AlAuS2 in C2/c (+1.5% biaxial strain in the (001) plane, other dimensions held) was studied in r2SCAN, where its wavenumber of the lowest-lying optical phonon at the Brillouin zone centre (negative if imaginary) equals 55.48 1/cm, its mean clamped-ion dielectric constant equals 7.623 and its orientationally averaged refractive index in the long-wavelength limit equals 2.761.
Within PET-MAD-S 1.6 (machine-learned potential), SSiTe in I2_12_12_1 is found to have a heat of formation of -0.40 eV/atom.
K3ScCl6 in R-3 (+1.6% uniaxial strain along [0001]) was studied in HSE06, where its calculated lowest direct bandgap equals 5.879 eV, its energy relative to the unstrained structure equals 0.452 meV atom⁻¹ and its uniaxial tensile stress (negative in compression) equals 0.289 GPa.
Experiment gives GaP (F-43m) a band gap of 2.24 eV (sphalerite, 298 K). zinc-blende GaP in F-43m was studied in GLLB-SC, where its calculated band gap E_g equals 2.53 eV.